Calculated properties

A (001) slab of RhSn4 (space group I4_1/acd, #142) (17.4 Å slab) was studied in DFT-HSE06 (remark: doubtful), where its electron work function equals 4.43 eV.
Within DFT-PBEsol, a (001) slab of NiAu8 (space group I4/mmm, #139) (4.0 Å slab) is found to have an electron work function of 5.47 eV.
Within HSE03, the (101) surface of Hf4ZnGa (space group P4/mcc) (6.1 Å film) is found to have an electron work function of 3.77 eV.
The (001) surface of YScIr (space group Pnma) (12.8 Å film) was studied in DFT-HSE06, where its electron work function equals 2.95 eV.
Within DFT-PBEsol, the (010) surface of GdRu2B2 (space group Fddd) (4.4 Å film) is found to have an electron work function of 4.04 eV.
A (010) slab of Hf2ZrCN2 (space group Immm, #71) (11.4 Å slab) was studied in DFT-PBEsol, where its electron work function equals 2.64 eV.
Within DFT-HSE06, a (001) film of RhPtPd4 (about 13 Å thick (on the ordered crystal's own axes), with Cu for the outermost Pd) (remark: doubtful) is found to have an electron work function of 4.71 eV.
Within r²SCAN+D3(BJ)-ATM, a (100) slab of La2Y2Ge2O (space group I4/mmm, #139) (6.8 Å slab) is found to have an electron work function of 3.13 eV.
A (100) slab of MoMn2B4 (space group Immm, #71) (7.5 Å slab) was studied in BEEF-vdW, where its electron work function equals 5.19 eV.
A (001) slab of LaPtGe2 (space group Cmcm, #63) (4.4 Å slab) was studied in SG4, where its electron work function equals 3.87 eV.
A (110) slab of TiPdNiSn (space group F-43m, #216) (6.6 Å slab) was studied in DFT-PBEsol, where its electron work function equals 4.50 eV.
Within DFT-r2SCAN, a (001) slab of CoCu2Al8 (space group C2/m, #12) (9.9 Å slab) is found to have an electron work function of 4.04 eV.
A (101) slab of Ru4FeIr4 (space group I4/mmm, #139) (10.2 Å slab) was studied in DFT-PBEsol, where its electron work function equals 5.05 eV.
A (101) slab of NiGe4 (space group P4/nbm, #125) (5.7 Å slab) was studied in vdW-DF-C09, where its electron work function equals 4.43 eV.
A (11-20) slab of Sr2CuGa (space group R3m, #160) (6.5 Å slab) was studied in HISS, where its electron work function equals 2.77 eV.
The (001) surface of AuCu2 (space group I41/amd) (23.0 Å film) was studied in optB86b-vdW, where its electron work function equals 4.94 eV.
Within LDA+SOC, a (010) slab of AuAl (space group Pnma, #62) (8.8 Å slab) is found to have an electron work function of 4.56 eV.
The (100) surface of MnFe3Co2 (space group Cmmm) (7.9 Å film) was studied in SOGGA, where its electron work function equals 4.74 eV.
Within DFT-r2SCAN, a thin film exposing the (110) face of Ru3Ir2NiAl2 (roughly 8 angstroms thick, using the ordered phase's crystallographic axes, outermost aluminum atoms replaced by titanium) is found to have an electron work function of 4.85 eV.
A (100) slab of PdZrAs2 (space group P4/nmm, #129) (3.9 Å slab) was studied in DFT-PBEsol, where its electron work function equals 4.47 eV.
Within DFT (LDA), a sheet of Sc2PTe2 (space group R-3m) (1 layer) (remark: doubtful) is found to have an electron work function of 5.67 eV.
A (11-20) slab of HfTiN2 (space group P6_3/mmc, #194) (7.7 Å slab) was studied in mBEEF, where its electron work function equals 3.56 eV.
Within DFT-PBEsol, a (100) slab of Y2CuSe (space group Cmcm, #63) (3.9 Å slab) is found to have an electron work function of 2.90 eV.
Within PBEsol+SOC, a (110) slab of Mn2As (space group F-43m, #216) (5.8 Å slab) (remark: doubtful: the run may have ended in a false, metastable or unconverged electronic or spin state) is found to have an electron work function of 4.47 eV.